1. F substituting for one Si atom in the top layer of the Co/Si-terminated CoSi2(110) surface, F shifts off the site during geometry optimization: rev-vdW-DF2 F height above the topmost atoms of the clean surface 1.40 angstrom, displacement Δr of F from its nominal lattice site 2.37 angstrom, closest fluorine–silicon contact distance 1.64 angstrom, Bader net atomic charge Q(F) -0.85 e, maximum atomic displacement d_max in the host 0.09 angstrom
2. F in place of one W atom 4.6 Å below the W(100) surface, F relaxes off the site: rev-vdW-DF2 F height above the topmost atoms of the clean surface -5.56 angstrom, displacement Δr of F from its nominal lattice site 0.92 angstrom, closest fluorine–tungsten contact distance 2.25 angstrom, Bader net atomic charge Q(F) -0.77 e, maximum atomic displacement d_max in the host 0.06 angstrom
3. subsurface F interstitial at the Si-terminated C54 TiSi2(111) surface, axes a < b < c, the most weakly bound atom of an adsorbed layer of 10.3 F atoms/nm² (7 per cell), with the others left on the surface, most stable site up to 2.15 Å deep: rev-vdW-DF2 (remark: the clean surface is partly reconstructed; the layer reconstructs the surface, and other reconstructions may be lower) F height above the topmost atoms of the clean surface -2.69 angstrom, closest fluorine–silicon contact distance 1.87 angstrom, closest fluorine–titanium contact distance 2.06 angstrom, r(F···F) to the closest other F in the layer 4.67 angstrom, Bader net atomic charge Q(F) -0.92 e
4. F substituting for one Rh atom at a depth of 4.0 Å in Rh(110): rev-vdW-DF2 F height above the topmost atoms of the clean surface -4.47 angstrom, displacement Δr of F from its nominal lattice site 0.52 angstrom, closest fluorine–rhodium contact distance 2.23 angstrom, Bader net atomic charge Q(F) -0.66 e, maximum atomic displacement d_max in the host 0.07 angstrom
5. atomic F on the Al/Ni-terminated NiAl(110) surface, the most weakly bound atom of an adsorbed layer of 10.0 F atoms/nm² (7 per cell), with the others left on the surface, most stable site: rev-vdW-DF2 (remark: metastable, as a structure with a displaced host atom lies lower) F height above the topmost atoms of the clean surface 0.90 angstrom, closest fluorine–aluminum contact distance 1.79 angstrom, closest fluorine–nickel contact distance 2.20 angstrom, r(F···F) to the closest other F in the layer 2.56 angstrom, Bader net atomic charge Q(F) -0.83 e
6. F in place of one Si atom in the top plane of the Co/Si-terminated CoSi(100) surface, F relaxes off the site: rev-vdW-DF2 F height above the topmost atoms of the clean surface 0.88 angstrom, displacement Δr of F from its nominal lattice site 1.49 angstrom, closest fluorine–cobalt contact distance 1.93 angstrom, Bader net atomic charge Q(F) -0.65 e, maximum atomic displacement d_max in the host 0.11 angstrom
7. F in place of one Ni atom 3.8 Å below the Ni-terminated δ-Ni2Si(100) surface, axes b < a < c, F relaxes off the site: rev-vdW-DF2 F height above the topmost atoms of the clean surface -3.12 angstrom, displacement Δr of F from its nominal lattice site 0.88 angstrom, closest fluorine–silicon contact distance 1.75 angstrom, Bader net atomic charge Q(F) -0.90 e, maximum atomic displacement d_max in the host 0.30 angstrom
8. substitutional F at a lattice site 2.3 Å below the stepped Ru(10-15) surface: rev-vdW-DF2 (remark: metastable, as the impurity lies over 1 eV lower away from the site) F height above the topmost atoms of the clean surface -2.98 angstrom, displacement Δr of F from its nominal lattice site 0.74 angstrom, closest fluorine–ruthenium contact distance 2.14 angstrom, Bader net atomic charge Q(F) -0.66 e, maximum atomic displacement d_max in the host 0.16 angstrom
9. F in place of one Al atom 4.7 Å below the Al(111) surface, F relaxes off the site: rev-vdW-DF2 F height above the topmost atoms of the clean surface -3.20 angstrom, displacement Δr of F from its nominal lattice site 1.51 angstrom, closest fluorine–aluminum contact distance 1.97 angstrom, Bader net atomic charge Q(F) -1.07 e, maximum atomic displacement d_max in the host 0.17 angstrom
10. F(ads) on the Ir (111) facet, weakest-bound F at 5.2 atoms/nm² (3/cell), most stable site, others still adsorbed: rev-vdW-DF2 (remark: metastable, as a structure with another adatom moved lies lower) F height above the topmost atoms of the clean surface 1.98 angstrom, closest fluorine–iridium contact distance 1.94 angstrom, r(F···F) to the closest other F in the layer 2.84 angstrom, Bader net atomic charge Q(F) -0.49 e
11. transition state for diffusion of F into the Si-terminated tetragonal MoSi2(112) surface, F coverage 1.2 atoms/nm², between the most stable subsurface sites at depths of up to 2.15 Å and 2.15–4.3 Å: rev-vdW-DF2 F height above the topmost atoms of the clean surface -4.27 angstrom, closest fluorine–silicon contact distance 1.64 angstrom, Bader net atomic charge Q(F) -1.00 e